{"compound": "diamond(111), with one H on each top C atom", "system": "etch step (*C)3CH + H2O(g) → (*C)3C(OH) + H2(g) (H2O replacing H), in-plane supercell area: 0.88 nm2", "method": "r²SCAN+rVV10", "r(C–O) for the newly formed bond, product [Å]": 1.44}